DFT results

Within PBE0-D3(BJ)//ωB97X-D3(BJ), the gas-phase dissociative electron attachment e⁻ + guan → CH3CHNC(N(CH3)2)NCH(CH3)2⁻ + CH3 (parent molecule: the neutral radical of the N,N'-diisopropyl-2-dimethylamidoguanidinato ligand) (remark: not checked against measurements) is found to have a thermodynamic threshold (T = 0 K) of 1.00 eV. Within r²SCAN-D4//ωB97X-D3(BJ), the gas-phase ion-pair dissociation e⁻ + GaF(OH) → Ga(OH)⁺ + F⁻ + e⁻ (remark: not checked against measurements) is found to have a thermodynamic threshold (T = 0 K) of 9.61 eV. the gas-phase dissociative ionization e⁻ + Y(iPr-fmd)2 → Y(iPr-fmd)⁺ + iPr-fmd + 2 e⁻ (iPr-fmd: N,N'-diisopropylformamidinato) was studied in B2GP-PLYP-D3(BJ)//ωB97X-D3(BJ) (remark: not checked against measurements), where its thermodynamic threshold (T = 0 K) equals 9.81 eV. Within B2GP-PLYP-D3(BJ)//ωB97X-D3(BJ), the gas-phase dissociative ionization e⁻ + SiMe(OH) → Si(OH) + CH3⁺ + 2 e⁻ (remark: not checked against measurements) is found to have a thermodynamic threshold (T = 0 K) of 12.85 eV. dissociative electron attachment to gas-phase InBr3 yielding Br⁻ and InBr2 was studied in CCSD(T)//ωB97X-D3(BJ) (remark: not checked against measurements), where its thermodynamic threshold (T = 0 K) equals -0.11 eV. Within PBE0-D3(BJ)//ωB97X-D3(BJ), the gas-phase dissociative ionization e⁻ + SiMe2F2 → SiMeF2⁺ + CH3 + 2 e⁻ (remark: not checked against measurements) is found to have a thermodynamic threshold (T = 0 K) of 11.78 eV. Within r²SCAN-D4//ωB97X-D3(BJ), the gas-phase dissociative electron attachment e⁻ + Si(NMe2)2(OiPr) → Si(NMe2)2 + OiPr⁻ (remark: not checked against measurements) is found to have a thermodynamic threshold (T = 0 K) of 1.37 eV. Within PBE0-D3(BJ)//ωB97X-D3(BJ), the gas-phase dissociative ionization e⁻ + Co(CO)(NO)(SMe2) → Co(CO)(SMe2) + NO⁺ + 2 e⁻ (remark: not checked against measurements) is found to have a thermodynamic threshold (T = 0 K) of 11.55 eV. Within CCSD(T)//ωB97X-D3(BJ), the gas-phase dissociative electron attachment e⁻ + BCl(NEtMe) → B(NEtMe) + Cl⁻ (remark: not checked against measurements) is found to have a thermodynamic threshold (T = 0 K) of 0.12 eV. the gas-phase dissociative ionization e⁻ + HfCl3(SMe) → HfCl2(SMe) + Cl⁺ + 2 e⁻ was studied in r²SCAN-D4//ωB97X-D3(BJ) (remark: not checked against measurements), where its thermodynamic threshold (T = 0 K) equals 18.34 eV. the gas-phase dissociative ionization e⁻ + NHEt → CH2=NH + CH3⁺ + 2 e⁻ (parent molecule: ethylaminyl radical) was studied in ωB97M-V//ωB97X-D3(BJ) (remark: not checked against measurements), where its thermodynamic threshold (T = 0 K) equals 10.64 eV. Within B2GP-PLYP-D3(BJ)//ωB97X-D3(BJ), the gas-phase dissociative ionization e⁻ + RhCp(C2Me2)(CO) → RhCp(C2Me2)⁺ + CO + 2 e⁻ (C2Me2: 2-butyne) (remark: not checked against measurements) is found to have a thermodynamic threshold (T = 0 K) of 8.38 eV. the gas-phase ion-pair formation e⁻ + OSiMe3 → Si(O)Me2⁺ + CH3⁻ + e⁻ (parent molecule: trimethylsiloxyl radical) was studied in r²SCAN-D4//ωB97X-D3(BJ) (remark: not checked against measurements), where its thermodynamic threshold (T = 0 K) equals 10.45 eV. Within B2GP-PLYP-D3(BJ)//ωB97X-D3(BJ), the gas-phase dissociative electron attachment e⁻ + GePhCl3 → GeCl3⁻ + Ph (remark: not checked against measurements) is found to have a thermodynamic threshold (T = 0 K) of 0.05 eV. Within CCSD(T)//ωB97X-D3(BJ), the gas-phase ion-pair formation e⁻ + Ta(NtBu)H → TaH⁻ + NtBu⁺ (rearranged) + e⁻ (remark: not checked against measurements; a ground state's spin is unsure; lacks the spin-orbit correction) is found to have a thermodynamic threshold (T = 0 K) of 11.55 eV. Within B2GP-PLYP-D3(BJ)//ωB97X-D3(BJ), the gas-phase dissociative ionization e⁻ + Al2Cl6 → AlCl3⁺ + AlCl3 + 2 e⁻ (remark: not checked against measurements) is found to have a thermodynamic threshold (T = 0 K) of 12.77 eV. the gas-phase dissociative ionization e⁻ + SOCl2 → SOCl⁺ + Cl + 2 e⁻ was studied in PBE0-D3(BJ)//ωB97X-D3(BJ) (remark: not checked against measurements), where its thermodynamic threshold (T = 0 K) equals 11.85 eV. the gas-phase ion-pair dissociation e⁻ + SiHI2 → SiI2⁺ + H⁻ + e⁻ was studied in CCSD(T)//ωB97X-D3(BJ) (remark: not checked against measurements), where its thermodynamic threshold (T = 0 K) equals 10.06 eV. Within r²SCAN-D4//ωB97X-D3(BJ), the gas-phase dissociative electron attachment e⁻ + MgH(OEt) → MgH⁻ + OEt (remark: not checked against measurements; a structure keeps a stray imaginary mode) is found to have a thermodynamic threshold (T = 0 K) of 3.14 eV. the gas-phase ion-pair formation e⁻ + SiH2F2 → SiH2F⁺ + F⁻ + e⁻ was studied in r²SCAN-D4//ωB97X-D3(BJ) (remark: not checked against measurements), where its thermodynamic threshold (T = 0 K) equals 11.62 eV. electron ionization of gaseous MoBr(CO)4 with neutral loss of MoBr(CO)3 to leave CO⁺ and 2 free electrons was studied in PBE0-D3(BJ)//ωB97X-D3(BJ) (remark: not checked against measurements), where its thermodynamic threshold (T = 0 K) equals 15.15 eV. Within PBE0-D3(BJ)//ωB97X-D3(BJ), dissociative electron capture by gaseous RuF2 to give RuF⁻ and atomic fluorine (remark: not checked against measurements) is found to have a thermodynamic threshold (T = 0 K) of 3.90 eV. the gas-phase dissociative ionization e⁻ + InMe(tBu) → InMe⁺ + tBu + 2 e⁻ was studied in CCSD(T)//ωB97X-D3(BJ) (remark: not checked against measurements), where its thermodynamic threshold (T = 0 K) equals 8.11 eV. Within r²SCAN-D4//ωB97X-D3(BJ), the gas-phase dissociative electron attachment e⁻ + tBu → CMe2 + CH3⁻ (parent molecule: tert-butyl radical) (remark: not checked against measurements; a ground state's spin is unsure) is found to have a thermodynamic threshold (T = 0 K) of 4.24 eV. the fragmentation of an isolated Rh(CO)(PF3) molecule into Rh(CO)⁻ and PF3 upon electron attachment was studied in PBE0-D3(BJ)//ωB97X-D3(BJ) (remark: not checked against measurements), where its thermodynamic threshold (T = 0 K) equals 0.44 eV. Within PBE0-D3(BJ)//ωB97X-D3(BJ), the gas-phase ion-pair formation e⁻ + Zn(allyl)Me → ZnMe⁺ + allyl⁻ + e⁻ (remark: not checked against measurements) is found to have a thermodynamic threshold (T = 0 K) of 9.22 eV. the gas-phase dissociative electron attachment e⁻ + MeOCH2CH2OMe → CH3OCH2CH2OCH2 + H⁻ (parent molecule: 1,2-dimethoxyethane) was studied in ωB97M-V//ωB97X-D3(BJ) (remark: not checked against measurements), where its thermodynamic threshold (T = 0 K) equals 3.30 eV. the gas-phase dissociative ionization e⁻ + 1,3-C4F6 → CF2CFCFCF + F⁺ + 2 e⁻ (parent molecule: hexafluoro-1,3-butadiene) was studied in ωB97M-V//ωB97X-D3(BJ), where its thermodynamic threshold (T = 0 K) equals 22.99 eV. dissociative electron ionisation of an isolated ScI molecule into Sc⁺, neutral I and 2 outgoing electrons was studied in PBE0-D3(BJ)//ωB97X-D3(BJ) (remark: not checked against measurements; includes a large, rough spin-orbit shift; a ground state's spin is unsure), where its thermodynamic threshold (T = 0 K) equals 9.65 eV. Within ωB97M-V//ωB97X-D3(BJ), the gas-phase dissociative electron attachment e⁻ + ZrCpMe → ZrCp + CH3⁻ (remark: not checked against measurements; a ground state's spin is unsure) is found to have a thermodynamic threshold (T = 0 K) of 3.05 eV. electron ionization of gaseous BCl2(NH2) with neutral loss of BCl2 to leave NH2⁺ and 2 free electrons was studied in PBE0-D3(BJ)//ωB97X-D3(BJ) (remark: not checked against measurements), where its thermodynamic threshold (T = 0 K) equals 16.74 eV. the gas-phase ion-pair dissociation e⁻ + Sn(O)H → SnH⁺ + O⁻ + e⁻ was studied in ωB97M-V//ωB97X-D3(BJ) (remark: not checked against measurements), where its thermodynamic threshold (T = 0 K) equals 9.33 eV.